DFT results

[r2SCAN meta-GGA] wurtzite AlN, Sc-for-Al substitution neighboring a Si-for-Al substitution, in its lowest form at each charge (remark: not checked against measurements): relaxation volume in charge state 0 = 5.8 Å^3, formation energy sensitivity to equibiaxial tensile strain in the (001) plane for the defect with charge 0, ∂E_form/∂ε = -133 meV/%, dE_f/dε for uniaxial stress ∥ [100] (ε > 0 in tension, q = 0, min. over orientations) = -54 meV/%, maximum ∂E_form/∂ε over orientations, uniaxial tension along [100] with lateral relaxation, charge state 0 = -35 meV/%